DFT results

Calculations on Ag5Si (#189) with MACE-MPA-0 (machine-learned potential) yield a c44 of 19.23 GPa, a Poisson's ratio (Hill) of 0.395, a longitudinal wave velocity of the polycrystalline aggregate of 3.442 km/s, a transverse elastic wave velocity in the polycrystal of 1.433 km/s and a Debye temperature (elastic) of 186.2 K.